DFT results

Task: estimate the PBEsol result for Mn3Co4Al (space group Cmmm, orthorhombic) ((001) biaxial strain, ε = +0.75%).
Answer: magnetic moment 1.50 Bohr magnetons per atom